First-principles data

Sr4RuO6(11-20) slab [No. 167], slab: large / the study of adsorption in HSE06+D4 (starting from r2SCAN's structures) / hydrogen adsorption energy E_ads at the HSE06-D4 level: -0.73 eV
In2V3Cl8 [No. 12] / r2SCAN+rVV10 / compression modulus: 22 GPa
Ti4C2O(001) slab [No. 12] / DFT-r2SCAN / γ_surf: 1.95 J/m²
Ag8Ru8O27 [P1] / DFT-r2SCAN / D_calc: 6.93 g cm⁻³ / decomposition energy ΔEd (compound minus competing phases): 15 meV per atom / crystal binding energy relative to isolated atoms: 4.23 eV per atom / electronic density of states at the Fermi level N(EF): 0.33 per eV per atom
Cs2La2S3 [No. 166] / rev-vdW-DF2 / net spin moment: 0.02 μB/atom
Mn9Fe11Ge12 [No. 189] / DFT-r2SCAN / formation energy per atom: -0.09 eV per atom
Ti5MoSb3 [No. 193] / DFT-r2SCAN (remark: the magnetic order is undecided) / net spin moment: 0.04 μB/atom
Mg2VN3 [Cmc21] / r2SCAN+rVV10 / net spin moment: 0.00 μB/atom